Calculated properties

At the PBEsol with spin–orbit coupling + Landauer transport level, the WC (31-43) twin boundary (remark: the same calculation in r2SCAN missed its lab check on pure metals' clean boundaries) shows a specific resistance of 9.34 fΩ m², a mean probability of electron backscattering at the interface of 72.2 % and a specific Landauer conductance (per unit area) of 0.07731 ×10¹⁵ S/m².
At the DFT (r2SCAN) level, an In atom (with a share of the trapped electrons; neighbours O at 2.04, 2.13, 2.16 and 2.38 Å; nearest metal In at 2.83 Å; 2.45 Å from the defect) at interstitial H (charge -1; as a hydroxyl; nearest metals In at 2.4 Å, Zn at 2.5 Å, In at 2.7 Å, In at 2.9 Å and In at 2.9 Å) in amorphous InZnO_x (In/Zn = 5/1) (remark: a learned potential made the glass; it may ionize in a larger cell; metals trap two of the electrons, and in HSE06 such forms are almost never as stable as charge +1) shows a Δns in the atomic sphere relative to the same atom without the defect of 0.10.
At the ωB97M-V//ωB97X-D3(BJ) level, an intermediate of the gas-phase protolysis Ru(Me-amd)2(CO)2 + HI → Ru(Me-amd)I(CO)2 + HMe-amd (singlet, whose only reacting bonds are the old Ru-N and the new H-N; HMe-amd: N,N'-dimethylacetamidine, Me-amd: N,N'-dimethylacetamidinate) (remark: not checked against measurements) shows a relative enthalpy at 298 K (vs. separated reactants) of -68.9 kJ/mol.
According to PBEsol on rescaled r²SCAN geometries, an additional Cl atom in a-Ti₄₂C₁₇N₄₁ (in one cell, at the most stable site, with nearby atoms Ti 2.58, Ti 2.86, Ti 2.87, N 2.95, Ti 3.05, Ti 3.17 Å away, without zero-point energy) (remark: not checked against measurements; a site's energy may be too low, if the glass itself settled; a most stable site has a host atom moved to another place, and a lower one may have been missed; a learned potential made the glass) has a solution energy per atom at the energetically most favourable site, relative to Cl₂(g) of -1.55 eV.
According to DFT-PBEsol, the band of the N-C stretch of CH3 bonded to N (mixed with the C-C stretch of CH3 bonded to C; rock of CH3 bonded to C; one mode per cell) at the reacting site after the step Ge-H* + Hf(NEtMe)4 → Ge-NEtMe* + HfH(NEtMe)3 on H-passivated Ge(100)-2×1 surface made up of H–Ge–Ge–H dimers (lateral cell size 1.3 nm²) (remark: the product may have lower forms) has a band position (harmonic approximation) of 985 cm-1.
At the RPBE level, diffusion of the interstitial C along the (101)[010] symmetric tilt grain boundary in θ-CuAl2 (remark: not checked against measurements; a lower structure of the clean boundary exists) shows a migration barrier along [010] of 1.85 eV, a migration barrier along [-101] of 1.85 eV, a lowest activation energy for migration along the boundary minus that in the bulk of 1.08 eV and a migration barrier in the easiest direction minus the bulk's, plus the segregation energy of 0.46 eV.
According to HSE06 on r²SCAN geometries, an O atom (bonded to 2 In and 1 Ga; 2.94 Å from the defect) at an O vacancy holding one H (charge +1; as H on metal; the missing O was bonded to 4 In; nearest metals In at 2.1 Å, In at 2.1 Å, In at 2.4 Å, In at 2.5 Å and Ga at 3.4 Å) in amorphous In-Ga oxide (In:Ga = 2:1) (remark: such values missed their lab check; a learned potential made the glass) has a ¹⁷O quadrupolar coupling constant C_Q of 4.35 MHz.
At the DD-PBE0 level, amorphous indium magnesium oxide (In:Mg = 5:1 in atomic ratio) with interstitial hydrogen (site average) (remark: a learned potential made the glass; not checked against measurements; leaves out levels buried in the valence band, so may be too shallow; some of its traps are shallow in r2SCAN, and may ionise in a larger cell) shows an occupied KS defect state energy referenced to the conduction-band minimum in the -1 charge state, as OH beside two trapped electrons of -1.34 eV.
According to DFT (r2SCAN), a Ga atom (bonded to 4 O; 3.09 Å from the defect) at interstitial H (charge -1; as H on metal; nearest metals Zn at 1.6 Å, Ga at 1.7 Å, Ga at 3.1 Å, Zn at 3.2 Å and Zn at 3.4 Å) in amorphous GaZnO_x (Ga/Zn = 1/5) (remark: such values missed their lab check; a learned potential made the glass; usually not the lowest form at this charge) has a ⁷¹Ga quadrupolar coupling constant C_Q of 24.2 MHz and an asymmetry ηQ of the quadrupole coupling tensor of 0.66.
At the rev-vdW-DF2 level, outward diffusion of H at the Si-terminated hexagonal MoSi2(10-11) surface (the most weakly bound atom of an adsorbed layer of 9.8 H atoms/nm² (7 per cell), with the others left on the surface, from its most stable site up to 2.15 Å deep to that on the surface) (remark: not checked against measurements) shows a zero-point-exclusive overall barrier height of 0.16 eV, a ZPE-corrected barrier minus uncorrected barrier of -0.03 eV and an attempt frequency at 300 °C of 9.4e+12 s⁻¹.
According to CCSD(T)//ωB97X-D3(BJ), the gas-phase dissociative ionization e⁻ + Al(iPr)3 → Al(iPr)2⁺ + iPr + 2 e⁻ (remark: not checked against measurements) has a thermochemical threshold Eth(0 K) of 9.03 eV.
At the r²SCAN+rVV10 level, the band of the O-H stretch of weakly hydrogen-bonded OH bonded to Si (one mode per cell) at the reacting site after the step Zn-O-H* + Hf(NMe2)4 → Zn-O-Hf(NMe2)3* + HNMe2 (earlier: ZnMe2 binds at O-H and loses Me as CH4, then H2O replaces the grafted group's Me with OH, releasing CH4) on α-cristobalite SiO₂(101) surface with 4.9 single silanol groups per nm² (lateral cell size 1.6 nm²) (remark: such values missed their lab check in r2SCAN+rVV10; the product may have lower forms; rough for a hydrogen-bonded group) shows a fundamental frequency in the Morse oscillator model of 3421 cm-1.
At the TASK level, interstitial O near the interface of SiO2 on 4H-SiC(11-20) (1.0 Å into the amorphous SiO2 from interface 2, bonded to 2 Si at charge +2, bonded to 2 Si at charge -2) (remark: one site in one model; includes a wider rearrangement of the stack; the defect moves or rebonds away from this site; its depth differs with its charge; the same calculation in HSE06 missed its lab check) shows an effective electron correlation energy, U_eff, of the defect in charge state +1 of 1.09 eV.
According to RPBE//rev-vdW-DF2, the reaction Ni(CH2CHCH2)2* → Ni(CH2CHCH2)(CH2CCH2)* + H* on Ni-terminated δ-Ni2Si(100) (axes b < a < c) precovered with 4.8 I per nm² (1.05 nm² cell) (remark: the barrier may be too high, as the path starts above the reactants' lowest state; the layer rearranges into a higher form than its reference, and a lower one may exist; it binds differently on the clean surface) has a transition-state destabilization relative to the clean surface, both energies referenced to the gas (positive = less stable) of 3.45 eV.
According to hybrid DFT (HSE06), interstitial H near the Al₂O₃–InAs(001) interface (In-terminated InAs) (0.9 Å into the amorphous Al2O3 from interface 2, the lower cation-terminated (001) face of InAs against Al2O3, bonded to 1 O at charge +1, bonded to 1 Al at charge -1, Fermi level at the VBM of InAs, against H2 molecules) (remark: one site in one model; includes a wider rearrangement of the stack; not converged with the cell's size; not checked against measurements) has a formation energy (q = +1) of -1.49 eV.
According to DFT-PBEsol, Sn at the Mo/TaN coincidence phase boundary, (110) plane of Mo against the Ta-terminated (0001) plane of WC-type TaN (1 solute per 1.05 nm², 15:14 surface unit cell match, twist angle 0.4°, TaN strain 1.4% and -0.7%) (remark: the same calculation in r2SCAN missed its lab check; an idealized interface, with no sites tried inside the TaN) has a Δ(2γ_int) per solute atom in the Rice-Wang model, solute on the Mo fracture surface (negative = embrittling) of -1.98 eV.